Computed values

When the removal of one surface atom as SrCl2(g) on initially bare tetragonal SrTiO3(001), TiO2-ended, after adsorbing 14.9 HCl per nm² (1.21 nm² cell) is calculated with rev-vdW-DF2//r2SCAN+rVV10 (remark: not checked against measurements; a rebuilt layer, which a real surface needn't reach; an upper bound), the removal energy (at the easiest site found, with any ligands taken from the surface) is 4.26 eV.
We ran r2SCAN+rVV10 on the removal of one surface atom as Ti(g) on C54-TiSi2(001), restructured from the clean surface, after adsorbing 11.5 O per nm² (1.57 nm² cell) (remark: not checked against measurements; a rebuilt layer, which a real surface needn't reach; an upper bound; r2SCAN+rVV10's magnetism here may be an artefact) and found that its removal energy (at the easiest site found, with any ligands taken from the surface) is 6.40 eV.
When the removal of one surface atom as TaO2(g) on originally bare cubic-phase TaN(100) in which 1.3 N per nm² were replaced by 2 O apiece (0.77 nm² cell) is calculated with r2SCAN+rVV10 (remark: not checked against measurements; a rebuilt layer, which a real surface needn't reach; an upper bound; r2SCAN+rVV10's magnetism here may be an artefact; the starting surface has a lower form), the removal energy (at the easiest site found, with any ligands taken from the surface) is 10.30 eV.
When the removal of one surface atom as GaCl3(g) on GaN(10-10), with one OH on each top Ga and one H on each top N, after replacing 4.1 OH per nm² by Cl (0.99 nm² cell) is calculated with r2SCAN+rVV10 (remark: not checked against measurements; an upper bound), the removal energy (at the easiest site found, with any ligands taken from the surface) is 6.44 eV.
We ran RPBE//r2SCAN+rVV10 on the removal of one surface atom as H2O(g) on rutile SnO2(110), initially clean, with 4.7 adsorbed H per nm² (1.29 nm² cell) (remark: not checked against measurements; a rebuilt layer, which a real surface needn't reach; an upper bound; electrons probably enter the slab's conduction band, so it's sensitive to the cell and method; sensitive to the slab's thickness) and found that its removal energy (at the easiest site found, with any ligands taken from the surface) is 0.69 eV.
When the removal of one surface atom as GaBr(g) on GaAs (110) surface, bare before adsorption, with 1.5 × 10¹⁴ Br atoms/cm² adsorbed (1.35 nm² cell) is calculated with r2SCAN+rVV10 (remark: not checked against measurements; an upper bound), the removal energy (at the easiest site found, with any ligands taken from the surface) is 2.72 eV.
We ran HSE06//r2SCAN+rVV10 on the removal of one surface atom as CO(g) on diamond(100)-(2×1), with one H on each dimer atom, after adsorbing 1.0 O per nm² (1.01 nm² cell) (remark: not checked against measurements; a rebuilt layer, which a real surface needn't reach; an upper bound) and found that its removal energy (at the easiest site found, with any ligands taken from the surface) is 4.26 eV.
When the removal of one surface atom as YBr3(g) on hydroxylated bixbyite Y2O3(111), with 3.1 bridging OH per nm², after replacing 2.1 OH per nm² by Br (1.94 nm² cell) is calculated with HSE06//r2SCAN+rVV10 (remark: not checked against measurements; an upper bound), the removal energy (at the easiest site found, with any ligands taken from the surface) is 10.80 eV.